First-principles data

r2SCAN meta-GGA predicts that the (10-11) surface of LiCa2Pd3 in R-3m has an E_surf of 1.01 J/m².

r2SCAN+rVV10 gives NiSO₄ (nickel sulfate) in Cmcm a ρ of 4.10 g/cc, an energy above the convex hull of competing phases of -112 meV atom⁻¹ and a cohesive energy per atom of 4.69 eV/atom. Experimentally, NiSO4 (Cmcm) has a density of 4.01 g/cm³ (orthorhombic (I), X-ray density, X-ray diffraction).

the study of a defect (r2SCAN, against HSE06's band edges) gives Bᵢ in YTa₇O₁₉ (yttrium heptatantalate) in P-6c2 an E_form (mid-gap Fermi level, growth conditions favoring the defect) of -1.87 eV and a formation energy of the interstitial with the Fermi level at midgap, referenced to the pure element of -2.69 eV.

r2SCAN meta-GGA predicts that a (2 1 2)-oriented surface of Hf₇N₈ in P-1 has a r2SCAN molecular adsorption energy of H₂O of -0.95 eV.